Calculated properties

When PrIr2Ge2 (P4/nmm) is calculated with DFT (r2SCAN) (remark: metallic, and in good metals electrons carry most of the heat), the Pugh's ductility index (B/G) is 2.83, the speed of longitudinal sound waves is 4.51 km s⁻¹, the shear-wave speed c_s is 2.21 km s⁻¹, the average speed of sound is 2.48 km s⁻¹, the Debye temperature θ_D is 280 K and the minimum lattice thermal conductivity is 0.71 W/m·K.
We ran DFT (r2SCAN) on SrPuO4 (C2/m) and found that its Pugh's ductility index (B/G) is 3.18, its speed of longitudinal sound waves is 4.87 km s⁻¹, its shear-wave speed c_s is 2.29 km s⁻¹, its average speed of sound is 2.58 km s⁻¹, its Debye temperature θ_D is 322 K and its minimum lattice thermal conductivity is 0.92 W/m·K.
We ran DFT (r2SCAN) on ZnAlON (Pmc2₁) and found that its Pugh's ductility index (B/G) is 2.17, its speed of longitudinal sound waves is 7.77 km s⁻¹, its shear-wave speed c_s is 4.15 km s⁻¹, its average speed of sound is 4.64 km s⁻¹, its Debye temperature θ_D is 620 K and its minimum lattice thermal conductivity is 1.8 W/m·K.
When ZnSeO₃ (Pbca) is calculated with DFT (r2SCAN), the Pugh's ductility index (B/G) is 2.13, the speed of longitudinal sound waves is 4.43 km s⁻¹, the shear-wave speed c_s is 2.38 km s⁻¹, the average speed of sound is 2.66 km s⁻¹, the Debye temperature θ_D is 332 K and the minimum lattice thermal conductivity is 0.90 W/m·K.
We ran DFT (r2SCAN) on CuGaAl₄ intermetallic (I4₁/amd) (remark: metallic, and in good metals electrons carry most of the heat) and found that its Pugh's ductility index (B/G) is 2.09, its speed of longitudinal sound waves is 6.04 km s⁻¹, its shear-wave speed c_s is 3.26 km s⁻¹, its average speed of sound is 3.64 km s⁻¹, its Debye temperature θ_D is 422 K and its minimum lattice thermal conductivity is 1.1 W/m·K.
We ran r2SCAN+rVV10 on C₉H₉FN₂O (P1̄) and found that its Pugh's ductility index (B/G) is 2.08, its speed of longitudinal sound waves is 4.13 km s⁻¹, its shear-wave speed c_s is 2.24 km s⁻¹, its average speed of sound is 2.50 km s⁻¹, its Debye temperature θ_D is 357 K and its minimum lattice thermal conductivity is 1.1 W/m·K.
We ran DFT (r2SCAN) on TaMn₂Ni₉ intermetallic (P4/mmm) (remark: metallic, and in good metals electrons carry most of the heat) and found that its Pugh's ductility index (B/G) is 1.98, its speed of longitudinal sound waves is 5.86 km s⁻¹, its shear-wave speed c_s is 3.22 km s⁻¹, its average speed of sound is 3.59 km s⁻¹, its Debye temperature θ_D is 474 K and its minimum lattice thermal conductivity is 1.3 W/m·K.
When Hg3Te2S (Imm2) is calculated with r2SCAN+rVV10, the Pugh's ductility index (B/G) is 3.65, the speed of longitudinal sound waves is 2.88 km s⁻¹, the shear-wave speed c_s is 1.29 km s⁻¹, the average speed of sound is 1.46 km s⁻¹, the Debye temperature θ_D is 137 K and the minimum lattice thermal conductivity is 0.31 W/m·K.
We ran DFT (r2SCAN) on Li8La7Ge10 (Cmmm) (remark: metallic, and in good metals electrons carry most of the heat) and found that its Pugh's ductility index (B/G) is 1.35, its speed of longitudinal sound waves is 4.71 km s⁻¹, its shear-wave speed c_s is 2.87 km s⁻¹, its average speed of sound is 3.17 km s⁻¹, its Debye temperature θ_D is 339 K and its minimum lattice thermal conductivity is 0.75 W/m·K.
When V₅W₂Mo₅ intermetallic (C2/m) is calculated with DFT (r2SCAN) (remark: metallic, and in good metals electrons carry most of the heat), the Pugh's ductility index (B/G) is 2.84, the speed of longitudinal sound waves is 5.92 km s⁻¹, the shear-wave speed c_s is 2.89 km s⁻¹, the average speed of sound is 3.25 km s⁻¹, the Debye temperature θ_D is 396 K and the minimum lattice thermal conductivity is 1.1 W/m·K.
We ran DFT (r2SCAN) on Lu₅Ir₃ intermetallic (P6₃/mcm) (remark: metallic, and in good metals electrons carry most of the heat) and found that its Pugh's ductility index (B/G) is 2.82, its speed of longitudinal sound waves is 3.32 km s⁻¹, its shear-wave speed c_s is 1.63 km s⁻¹, its average speed of sound is 1.83 km s⁻¹, its Debye temperature θ_D is 196 K and its minimum lattice thermal conductivity is 0.47 W/m·K.
We ran DFT (r2SCAN) on the yttrium cobalt aluminum boride YCo₂Al₂B (P4/mmm) (remark: metallic, and in good metals electrons carry most of the heat) and found that its Pugh's ductility index (B/G) is 1.42, its speed of longitudinal sound waves is 7.03 km s⁻¹, its shear-wave speed c_s is 4.24 km s⁻¹, its average speed of sound is 4.68 km s⁻¹, its Debye temperature θ_D is 577 K and its minimum lattice thermal conductivity is 1.5 W/m·K.
When Hf2BC (Cmcm) is calculated with DFT (r2SCAN) (remark: metallic, and in good metals electrons carry most of the heat), the Pugh's ductility index (B/G) is 1.32, the speed of longitudinal sound waves is 5.98 km s⁻¹, the shear-wave speed c_s is 3.67 km s⁻¹, the average speed of sound is 4.05 km s⁻¹, the Debye temperature θ_D is 515 K and the minimum lattice thermal conductivity is 1.4 W/m·K.
When VAl₁₃ intermetallic (C2/m) is calculated with DFT (r2SCAN) (remark: metallic, and in good metals electrons carry most of the heat), the Pugh's ductility index (B/G) is 2.41, the speed of longitudinal sound waves is 7.05 km s⁻¹, the shear-wave speed c_s is 3.65 km s⁻¹, the average speed of sound is 4.08 km s⁻¹, the Debye temperature θ_D is 482 K and the minimum lattice thermal conductivity is 1.3 W/m·K.
When the lithium gold fluoride LiAuF₆ (R3̄) is calculated with DFT (r2SCAN), the Pugh's ductility index (B/G) is 1.40, the speed of longitudinal sound waves is 3.04 km s⁻¹, the shear-wave speed c_s is 1.84 km s⁻¹, the average speed of sound is 2.03 km s⁻¹, the Debye temperature θ_D is 263 K and the minimum lattice thermal conductivity is 0.71 W/m·K.
When pyroxene CaNiGe₂O₆ is calculated with r2SCAN+U, the Pugh's ductility index (B/G) is 2.06, the speed of longitudinal sound waves is 6.26 km s⁻¹, the shear-wave speed c_s is 3.40 km s⁻¹, the average speed of sound is 3.79 km s⁻¹, the Debye temperature θ_D is 496 K and the minimum lattice thermal conductivity is 1.4 W/m·K.